Computed values

We ran r²SCAN on Rb2SrSnTe4 (space group I-42m) and found that its E_form is -1.1 eV per atom.

We ran N12 on In3Ga2P4Sb (space group R3m) and found that its E_form is -0.2 eV per atom.

When Bi₂Cu₂O₂SSe (space group P4mm, no. 99) is calculated with r²SCAN+rVV10, the E_form is -0.8 eV per atom.

When Sn₂CdPbTe₃Se (space group Pmmm, no. 47) is calculated with LDA, the E_form is -0.3 eV per atom.

When Mg₂Si₂PSb₃ (space group C2, no. 5) is calculated with PET-OMAD-S (machine-learned potential), the E_form is -0.1 eV per atom.

When PbHgCuLiTe₄ (space group I4̄, no. 82) is calculated with SOGGA, the E_form is -0.2 eV per atom.

We ran r²SCAN on CuSc₃Mg₂ (space group P4/mmm, no. 123) and found that its E_form is -0.1 eV per atom.

When SnAl₃Co₄ (space group P4/mmm, no. 123) is calculated with LDA, the E_form is -0.5 eV per atom.

When RuTa₃ (space group Immm, no. 71) is calculated with HSE06, the E_form is -0.4 eV per atom.

When InGa₃As₂Sb₂ (space group Pmm2, no. 25) is calculated with LDA, the E_form is -0.2 eV per atom.

We ran BLYP on RuLa₂NaO₆ (space group C2/m, no. 12) (remark: not the ground state; doubtful: it includes the strain energy of another functional's geometry) and found that its E_form is -2.6 eV per atom.

When Hg₅BeSe₄Te₂ (space group P3m1, no. 156) is calculated with r²SCAN, the E_form is -0.2 eV per atom.

We ran PET-OMat-S (machine-learned potential) on SnGeSe2 (space group Cm) (remark: doubtful: it includes the strain energy of another functional's geometry) and found that its E_form is -0.2 eV per atom.

We ran r²SCAN on InGaAs2 (space group I-42d) and found that its E_form is -0.4 eV per atom.

When WPbF₆ (space group Fm3̄m, no. 225) is calculated with PET-MAD-S 1.6 (machine-learned potential), the E_form is -2.5 eV per atom.

We ran HSE06 on Al₄CuAg₂ (space group P4/mmm, no. 123) (remark: doubtful: it includes the strain energy of another functional's geometry) and found that its E_form is 0.0 eV per atom.